Simulation summary

crystal; symmetry; system; functional; remark; result
BH₃* on Rh(111); -; -; detailed balance with unit sticking on rev-vdW-DF2; this method missed its lab check on binding energies; "log10 of the desorption rate constant in s⁻¹ (200 °C) -12.1; log10 of the desorption rate constant in s⁻¹ (300 °C) -7.1; log10 of the desorption rate constant in s⁻¹ (400 °C) -3.6"
titanium disilicide (TiSi₂); Cmcm; -; RPBE + defect scattering theory; not checked against measurements; "residual resistivity per at.% of excess Ti (dilute limit, with Si vacancy as the compensating defect, at the 4c Si site whose nearest neighbor is Si at 2.38 Å) 135 μΩ cm; residual resistivity per at.% of excess Si (dilute limit, with Ti vacancy as the compensating defect) 130 μΩ cm"
Ti substituting for Te in free-standing monolayer 2H-MoTe₂; -; -; r2SCAN+rVV10; -; most stable charge with Fermi level in mid gap 0.00 e
amorphous In-Ga-Zn oxide (In:Ga:Zn = 1:4:1); -; Ga atom (bonded to 4 O at 1.81 to 1.94 Å), defect-free, quenched sample 2; HSE06 on r2SCAN geometries; "such values missed their lab check; a learned potential made the glass"; quadrupole coupling C_Q of ⁷¹Ga -28.4 MHz
2H-WSe2 (P63/mmc) with Nb on 4.17% of the W sites (6.7×10²⁰ cm⁻³); -; bulk layered crystal, periodic array of neutral dopants, at the undoped r2SCAN+rVV10 lattice, no spin-orbit coupling; r2SCAN on r2SCAN+rVV10 geometries; the same calculation in HSE06 missed its lab check; "optical effective mass along c (undoped host with as many holes in rigid bands) 1.19 m_e; optical effective mass perpendicular to c (undoped host with as many holes in rigid bands) 0.754 m_e"
Al–Sr pair (neutral atoms, isolated); -; ΔE = E_pair − ΣE_atom, lowest electronic state identified; scalar-relativistic ωB97M-V; not checked against measurements; "interaction energy (0.2 Å apart) 9326.9 eV; interaction energy (0.25 Å apart) 5792.3 eV; interaction energy (0.3 Å apart) 3773.1 eV; interaction energy (0.35 Å apart) 2581.6 eV; interaction energy (0.4 Å apart) 1847.7 eV; interaction energy (0.45 Å apart) 1369.7 eV"
interstitial H in a non-crystalline In-Ga-Zn mixed oxide (In:Ga:Zn = 2:3:1 by moles of metal); -; 174-atom cell, configuration 5; HSE06; "a learned potential made the glass; not checked against measurements; the RPA puts such levels lower in energy"; "transition level below conduction band (+1/-1, between each charge's most stable site, counting only the hydride at -1) -0.87 eV; transition level below conduction band (+1/-1, between each charge's most stable site) -0.72 eV"
NH₃(ads) on NiSi(111) with Ni/Si termination; -; -; detailed balance with unit sticking on r2SCAN+rVV10//rev-vdW-DF2; the same calculation in rev-vdW-DF2 missed its lab check on binding energies; "log10 of the desorption rate constant in s⁻¹ (200 °C) 1.9; log10 of the desorption rate constant in s⁻¹ (300 °C) 4.2; log10 of the desorption rate constant in s⁻¹ (400 °C) 5.8"
amorphous InGaZnO_x (In/Ga/Zn molar ratio 2/2/1); -; "O atom (bonded to 3 In and 1 Zn; 3.16 Å from the defect) at interstitial H (charge +1; as a hydroxyl; nearest metals Ga at 2.4 Å, In at 2.6 Å, In at 2.7 Å, In at 3.0 Å and Ga at 3.3 Å)"; LAK on r2SCAN geometries; "such values missed their lab check; a learned potential made the glass; includes a lasting rearrangement of the glass"; quadrupole coupling C_Q of ¹⁷O -2.63 MHz
the gas-phase dissociative ionization e⁻ + BCl2(OMe) → BCl(OMe)⁺ + Cl + 2 e⁻; -; -; r2SCAN-D4//ωB97X-D3(BJ); not checked against measurements; thermochemical threshold energy at 0 K 11.76 eV
a-Si₃N₄ slab terminated by NH₂ (4.3 nm⁻²) and NH (4.3 nm⁻²); -; "reaction N-H* + HfCp(NMe2)3 → N-Hf(C5H5)(NMe2)2* + HNMe2 (HfCp(NMe2)3 = (cyclopentadienyl)tris(dimethylamido)hafnium) at a full inhibitor layer of benzenethiol (bound by PhSH + NH2* → C6H5S* + NH3; 3.4 per nm²), less one molecule per cell,, lateral cell area: 1.16 nm²"; ωB97M-V//r2SCAN+rVV10; "not checked against measurements; its edge-sharing tetrahedra may be unusually reactive; one patch of a glass that a learned potential made; the slab has a lower form"; "transition-state energy (relative to the separated reactants) 0.67 eV; activation barrier (from the adsorbed state) 1.66 eV; shift of the transition-state energy by the inhibitor (inhibited less uninhibited surface, each at its best site) 1.21 eV; reaction energy (from the separated reactants to the adsorbed products) 0.50 eV; reaction energy (from the separated reactants to the separated products) 0.03 eV"
Ru (0001), bare; -; reaction RuCpEt(CO)2 → Ru(C5H5)Et(CO)* + CO* (RuCpEt(CO)2 = dicarbonyl(cyclopentadienyl)(ethyl)ruthenium), lateral cell area: 1.01 nm²; rev-vdW-DF2//r2SCAN+rVV10; not checked against measurements; reaction energy (from the separated reactants to the adsorbed products, with the surface annealed) -3.34 eV
polar orthorhombic (Pca21) HfO2 with Y on 12.5% of the cation sites and Ta on 12.5% of the cation sites; -; stress-free, one quasi-random Hf24Y4Ta4O64 cell, uniform polarization reversal with oxygen crossing the cation planes, through Pbcm; r2SCAN+rVV10; -; "volume per cation site (at the transition state) 32.86 Å³; theoretical band gap (at the transition state) 4.01 eV"
amorphous SiO₂ with 4.1×10¹⁴ OH/cm²; -; "Mo(CO)6 adsorbed on a full inhibitor layer of butylphosphonic acid (bound by BuPO3H2 + OH* → PC4H10O3* + H2O; 3.4 per nm²), less one molecule per cell,, at a gas pressure of 10 Pa, in a 1.45 nm² simulation cell"; transition-state theory on ωB97M-V//r2SCAN+rVV10; "not checked against measurements; one patch of a glass that a learned potential made; the slab has a lower form; with estimated vibrations"; log10 of the equilibrium fractional coverage by the intact molecule, ignoring reactions (250 °C) -3.8
*TiI₂ + *H → *TiI + *HI on the mixed N/Ti-terminated TiN(100) surface; -; -; harmonic transition-state theory on r2SCAN+rVV10//rev-vdW-DF2; "the same calculation in rev-vdW-DF2 missed its lab check on barriers; the saddle is mainly another motion than the bond's breaking"; "log10 of the forward rate constant in s⁻¹ (200 °C, per site at unit coverages) -15.7; log10 of the forward rate constant in s⁻¹ (300 °C, per site at unit coverages) -10.6; log10 of the forward rate constant in s⁻¹ (400 °C, per site at unit coverages) -7.0; log10 of the backward rate constant in s⁻¹ (300 °C, per site at unit coverages) 11.4"
gaseous Zn(SiMe3); -; name: (trimethylsilyl)zinc; r2SCAN-D4//ωB97X-D3(BJ); not checked against measurements; "vertical ionization energy 6.37 eV; adiabatic ionization energy 6.05 eV; vertical electron affinity 0.46 eV; adiabatic electron affinity 0.73 eV; anion vertical detachment energy 0.96 eV"
non-polar orthorhombic (Pbcn) Hf0.5Zr0.5O2 with Si on 18.8% of the cation sites; -; stress-free, one quasi-random Hf13Zr13Si6O64 cell; r2SCAN+rVV10; -; "effective coordination number of O 2.6; mean bond length of O 1.995 Å"
gaseous pyrrole; -; "C atom (bonded to H and 2 C; one of 2 alike), free molecule"; RPBE ΔSCF on r2SCAN+rVV10 geometries; -; "core-level C 1s binding energy (from the vacuum level, calibrated to one measured line) 289.81 eV; core-level C 1s binding-energy shift (relative to C bonded to 4 H in gaseous CH4) -1.03 eV"
Ba-substituted polar orthorhombic HfO₂ with Ba on 3.12% of cation sites and 1.56% of the O sites vacant to compensate it; -; (111) epitaxial film, biaxial strain of 0%, alloy modelled by one Hf₃₁BaO₆₃ SQS, spatially uniform switching where the spacer layers turn polar and the polar layers turn into spacers; LDA; not checked against measurements; "energy of the reversed state relative to the start, with the dopants left in place 32.5 meV per formula unit; spontaneous polarization (half the charge switched along c) 52.5 μC/cm²"
F dopant at the O site of amorphous Ga-Zn-O with cation ratio Ga:Zn = 1:5; -; at an O site with original bond lengths of 1.88 and 1.90 Å (Zn–O) and 1.98 Å (Ga–O), EF at the CBM, relative to ½F₂ and ½O₂; DD-PBE0; "a learned potential made the glass; not checked against measurements; one site in one model"; "formation energy (charge +1) -0.88 eV; formation energy (charge -1) 0.11 eV"
wurtzite GaN with Gd on 8.33% of the cation sites; -; (0001) film at -1% biaxial strain, one quasi-random Ga44Gd4N48 cell; LDA; not checked against measurements; "lattice constant a 3.177 Å; lattice constant c 5.216 Å"
a-InGaZnO₄ cooled at a rate of 270 × 10¹² K/s; -; "In atom (neighbours O at 2.01, 2.13, 2.15 and 2.20 Å; H at 1.88 Å; nearest metal Ga at 3.07 Å; 1.88 Å from the defect) at an O vacancy holding one H (charge -1; as H on metal; the missing O was bonded to 2 In and 1 Zn; nearest metals In at 1.9 Å, In at 2.0 Å, In at 2.6 Å, Ga at 3.2 Å and Ga at 3.3 Å)"; r2SCAN ΔSCF; "not checked against measurements; a learned potential made the glass; metals trap two of the electrons, and in HSE06 such forms are almost never as stable as charge +1; includes a lasting rearrangement of the glass; without the cell's charged background, about 0.2 eV higher per unit of positive charge"; core-level In 3d binding-energy shift (relative to its element's mean in the defect-free film) 0.06 eV
vapor-phase elimination of atomic Cl from GaCl(OH) to give Ga(OH); -; -; B2GP-PLYP-D3(BJ)//ωB97X-D3(BJ); not checked against measurements; bond dissociation energy at 0 K 2.12 eV
gas-phase dissociative electron attachment e⁻ + BH2(OiPr) → BH2 + OiPr⁻; -; -; PBE0-D3(BJ)//ωB97X-D3(BJ); not checked against measurements; thermochemical threshold energy at 0 K 4.25 eV
gaseous ZnHEt; -; name: ethylhydridozinc; ωB97M-V//ωB97X-D3(BJ); not checked against measurements; "vertical ionization energy 9.42 eV; adiabatic ionization energy 8.78 eV"
gas-phase dissociation CF3C≡CH⁻ → CF3CC⁻ + H; -; parent molecule: 3,3,3-trifluoropropyne; ωB97M-V//ωB97X-D3(BJ); "not checked against measurements; the ion is at best metastable"; dissociation energy at 0 K 1.57 eV
Al(CH₂CHCH₂)(CH₃)₂(ads) on NiAl(110) with Al/Ni termination; -; -; detailed balance with unit sticking on r2SCAN+rVV10//rev-vdW-DF2; the same calculation in rev-vdW-DF2 missed its lab check on binding energies; "log10 of the desorption rate constant in s⁻¹ (200 °C) 1.8; log10 of the desorption rate constant in s⁻¹ (300 °C) 4.7; log10 of the desorption rate constant in s⁻¹ (400 °C) 6.7"
gas-phase dissociation ReO(NMe2) → ReO + NMe2; -; -; ωB97M-V//ωB97X-D3(BJ); "not checked against measurements; a ground state's spin is unsure; lacks the spin-orbit correction"; bond dissociation energy at 0 K 3.87 eV
the gas-phase reaction YCl2(OiPr) → YCl2 + OiPr; -; -; ωB97M-V//PBE0-D3(BJ); not checked against measurements; "bond dissociation enthalpy at 298 K 499.3 kJ/mol; Gibbs energy of reaction at 298 K and 1 bar 452 kJ/mol; Gibbs energy of reaction at 500 K and 1 bar 417 kJ/mol; Gibbs energy of reaction at 700 K and 1 bar 382 kJ/mol"
W (110), bare; -; "reaction HfCl4 → HfCl3* + Cl* at a full inhibitor layer of methanesulfonic acid (bound by MeSO3H → CH3SO3* + ½ H2; 6.1 per nm²), lateral cell area: 1.48 nm²"; rev-vdW-DF2//r2SCAN+rVV10; "not checked against measurements; a product has no bond to the surface, and might desorb; includes a rearrangement of the surface; the inhibitors move aside, over an unknown barrier"; reaction energy (from the separated reactants to the adsorbed products) -1.22 eV
osmium (Os); P6₃/mmc; free-standing wire, 1.24 nm across and running along [0001],, 37 atoms per period; r²SCAN; "magnetic here, unlike the bulk, perhaps spuriously; functionals differ widely on its moments"; density of states at the Fermi level 0.925 states/(eV atom)
gaseous Ru(allyl)Br; -; name: (allyl)bromoruthenium; ωB97M-V//ωB97X-D3(BJ); a ground state's spin is unsure; change in the cation's energy on relaxing from the neutral's geometry -0.34 eV